Calculated properties

- monoclinic hafnium oxide (P2₁/c), lithium substituting for hafnium (LiHf), charge -2, spin 1/2, about C1 symmetry: r2SCAN on HSE06 geometries (remark: this charge is never the stable one) total hafnium spin population -0.03 electrons, total lithium spin population 0.00 electrons, total oxygen spin population 1.03 electrons